DFT results

Within PBEsol, the (110) surface of MoNi2Zn (P4/mmm) (11.1 Å film) is found to have an electron work function of 4.5 eV.
Within r2SCAN, orthorhombic YCoGe2(001) (Cmcm) (6.1 Å thin film) is found to have an electron work function of 4.2 eV.
hexagonal ScTaN2(11-20) (P6_3/mmc) (4.6 Å thin film) was studied in r2SCAN, where its electron work function equals 3.5 eV.
The (100) surface of ZrRhAg2 (I4/mmm) (3.8 Å film) was studied in SG4, where its electron work function equals 3.9 eV.
Within r2SCAN, tetragonal Zr4RuRh(101) (P4/mmm) (9.4 Å thin film) is found to have an electron work function of 3.0 eV.
A (110) thin film of GdHg (around 13 angstroms thick, outermost gadolinium swapped out for lutetium) was studied in HSE06, where its electron work function equals 3.8 eV.
Within PBEsol, tetragonal FePd2Ni5(100) (I4/mmm) (9.1 Å thin film) is found to have an electron work function of 5.0 eV.
The (110) surface of Ni3Fe (P4/mmm) (7.0 Å film) was studied in HSE06 (remark: doubtful), where its electron work function equals 4.2 eV.
Within PBEsol, tetragonal CaMgZn2Al(100) (I-4m2) (6.3 Å thin film) is found to have an electron work function of 3.6 eV.
Within HSEsol+SOC, orthorhombic HfTi2O(100) (Cmmm) (9.2 Å thin film) is found to have an electron work function of 4.1 eV.
tetragonal Zr2PtGa2(100) (P4/mbm) (13.0 Å thin film) was studied in HSE06, where its electron work function equals 3.5 eV.
The (101) surface of Ti3RhPt2 (P4/mmm) (10.9 Å film) was studied in PBEsol, where its electron work function equals 4.5 eV.